Simulation summary

We ran r2SCAN ΔSCF on r2SCAN+rVV10 geometries on an F atom (in F3W; bonded to W; one of 2 alike) of the adsorbed product of the step WF5* → WF4* + F* (earlier: WF6 dissociates at its bond to F) on adsorbate-free β-Si3N4(0001) (θ = 0.67 nm⁻²) (remark: not checked against measurements; the surface is metastable, as it has a lower form; the product may have lower forms) and found that its initial-state component of the F 1s binding energy shift with respect to F bound to W in gaseous WF6 is -1.84 eV.
We ran r2SCAN ΔSCF on r2SCAN+rVV10 geometries on an F atom (bonded to 3 La of the surface; F-surface La 2.38 to 2.65 Å) of reacted hexafluorobutadiene (split into 3 × F (on La) and C4F3 (on La and O)) on bare hexagonal La2O3(0001) (coverage 0.83 per nm²) (remark: not checked against measurements; other products may be lower) and found that its initial-state part of the F 1s shift (relative to F bonded to C in gaseous C4F6, F-C 1.31 Å) is -3.76 eV.
When an F atom (in ClF, which has no bond to the surface; bonded to Cl) of reacted ClF3 (split into ClF2 (with no bond to the surface) and F (on H)) on AlN(0001) slab with a mixed top termination of 75% Al–NH2 and 25% Al–NH3 (θ = 1.00 nm⁻²) is calculated with r2SCAN ΔSCF on r2SCAN+rVV10 geometries (remark: not checked against measurements; the slab has an unscreened polarization field; other products may be lower), the initial-state part of the F 1s BE shift, referenced to F bonded to Cl in gaseous ClF3, mean over 3 such atoms is -3.57 eV.